Computed values

amorphous InGaO_x (In/Ga = 3/1), Ga atom (neighbours O at 1.81, 1.83 and 1.92 Å; H at 1.60 Å; nearest metal Ga at 3.06 Å; 1.6 Å from the defect) at an O vacancy holding two H (charge +2; as one H on metal and a hydroxyl; the missing O was bonded to 2 In and 2 Ga; nearest metals Ga at 2.0 Å, In at 2.2 Å, Ga at 2.2 Å, In at 2.7 Å and Ga at 3.4 Å)
functional: LAK on r2SCAN geometries
remark: such values missed their lab check; a learned potential made the glass
⁷¹Ga quadrupolar coupling constant C_Q: 19.7 MHz
quadrupolar asymmetry parameter η_Q: 0.37

NiSi (Pnma), free-standing 0.5 nm thick (010) film, 3 atomic layers, 300 K, current along [100]
functional: PBEsol on rescaled r2SCAN geometries
remark: not checked against measurements
ballistic Landauer conductance per width: 3.83 G₀/nm
ballistic electrical conductance divided by cross-section area: 0.594 ×10¹⁵ S/m²
ratio of ballistic conductance per cross-sectional area to that of the bulk: 0.908
conductivity relative to bulk at the same constant relaxation time: 0.526

O vacancy–NH complex near the amorphous SiO2/amorphous InGaZnO4 interface (model 2), z = 3.2 Å into amorphous InGaZnO4, with z = 0 at interface 1
functional: HISS
remark: one site in one model; a nearby site is lower; a lower state of another sort isn't counted; a lower structure may be missing; the passivant doesn't stay bonded at the defect; not checked against measurements
binding energy of NH relative to the free radical (Fermi energy at the centre of the band gap of amorphous InGaZnO4, positive if favourable): 3.40 eV

gaseous GaMeF, name: fluoro(methyl)gallium
functional: ωB97M-V//ωB97X-D3(BJ)
Ga(4s) character of the attached electron's orbital at the anion's equilibrium geometry: 33 %
Ga(4p) character of the attached electron's orbital at the anion's equilibrium geometry: 26 %
C(2p) character of the attached electron's orbital at the anion's equilibrium geometry: 21 %
F(2p) character of the attached electron's orbital at the anion's equilibrium geometry: 5 %
C(2s) character of the attached electron's orbital at the anion's equilibrium geometry: 4 %
proportion of the additional electron's orbital in the relaxed negative ion not described by the free atoms' occupied shells: 7 %

clean MgO(100) surface, ligand transfer O* + Hhfac → O-H* + hfac*, which hands hfac to a top Mg atom (originally bonded to 5 O), 1.41 nm² slab cell
functional: r2SCAN+rVV10
remark: not checked against measurements; no saddle was found
activation energy from the initial state: 0.00 eV

amorphous HfO2 with 6.7 OH per nm², reaction O-H* + Ru(tmm)(CO)3 → O-Ru(CO)3(tmm·H)* (Ru(tmm)(CO)3 = tricarbonyl(trimethylenemethane)ruthenium) at a full inhibitor layer of (dimethylamino)trimethylsilane (bound by SiMe3(NMe2) + H* → SiC3H9* + C2H7N; 2.5 per nm²), less one molecule per cell,, 1.19 nm² cell, gas at 10 Pa
functional: transition-state theory on rev-vdW-DF2//r2SCAN+rVV10
remark: not checked against measurements; one patch of a glass that a learned potential made; the product can fall back, so it assumes a further step that takes 1 s; with estimated vibrations
log10 of the net rate per site in s⁻¹ at 150 °C, for this reaction in the absence of competing ones: -17.4
log10 of the net rate per site in s⁻¹ at 250 °C, for this reaction in the absence of competing ones: -16.1
log10 of the net rate per site in s⁻¹ at 350 °C, for this reaction in the absence of competing ones: -15.9

the second transition state in the aqueous cleavage of the In-Sb bond of InCl2(H2O)-SbH2 (a cluster model of InSb) by OH⁻, 3 further explicit waters, etchant at 1 mol/L, hydrolysis; at this point: H transfer
functional: B3LYP-D4/C-PCM
length of the In–Sb bond to the leaving group: 4.512 Å
imaginary frequency magnitude: 1275 1/cm

amorphous In-Ga-Zn oxide (In:Ga:Zn = 5:1:3), O atom (bonded to 2 In and 1 Zn; to 2 In and 2 Zn without the defect; 3.71 Å from the defect) at interstitial H (charge -1; as a hydroxyl; nearest metals In at 2.5 Å, In at 2.6 Å, In at 2.6 Å, In at 2.7 Å and Zn at 3.4 Å)
functional: r²SCAN
remark: not checked against measurements; a learned potential made the glass; it may ionize in a larger cell; metals trap two of the electrons, and in HSE06 such forms are almost never as stable as charge +1; includes a lasting rearrangement of the glass; without the cell's charged background, about 0.2 eV higher per unit of positive charge; with the core hole its sign may differ
initial-state chemical shift of the O 1s binding energy from its mean in the defect-free film: -0.31 eV
change in the atom's initial-state O 1s binding energy on introducing the defect: 0.09 eV